Computed values

formula & space group & case & theory & remark & me* [m_0] \\
\hline
monoclinic HfPtS2Se2 & #6 & +4.5% shear strain between [010] and [100] & DFT (PBEsol) & - & 0.50 \\
tetragonal ScInAl2N4 & #82 & - & LAK & - & 0.32 \\
MgInAlO4 & Imma & - & DFT (PBEsol) & - & 0.30 \\
orthorhombic ordered Hf0.5Zr0.5O2 & #59 & at 1.5 GPa & DFT (PBE) & - & 0.91 \\
monoclinic ordered In0.5Al0.5N & #8 & +1.2% uniaxial strain along [010] & PBE+D3 & - & 0.18 \\
GeCO4 & Cc & - & DFT (PBEsol) & - & 0.65 \\
PbSeO3 & - & 2D sheet, +1.5% biaxial strain in its plane & DFT (PBEsol) & - & 1.02 \\
triclinic Re2O4Cl5 & #1 & +0.75% biaxial strain in the (001) plane & r²SCAN+rVV10 & doubtful & 4.35 \\
orthorhombic MgGa2S4 & #66 & - & DFT (PBEsol) & doubtful & 0.20 \\
La2ScAlO6 & P-6m2 & - & DFT (PBEsol) & - & 1.03 \\
tetragonal ZnSn3O4 & #99 & at 3 GPa & DFT-LDA & - & 0.48 \\
Al3PAs2 & Imm2 & -1.5% uniaxial strain along [010] & r2SCAN meta-GGA & - & 0.32 \\